First-principles data

Ba<sub>2</sub>SrCaS<sub>4</sub> in #10, point defect P<sub>S</sub> (next to 3 Ba, 1 Ca and 2 Sr), sublattice concentration 1/16; BEEF-vdW; net spin magnetic moment per cell: 0.993 Bohr magnetons
RuIr<sub>4</sub> in #87, (100) facet, 9.0 Å thin film; r2SCAN; surface energy: 3.54 J/m^2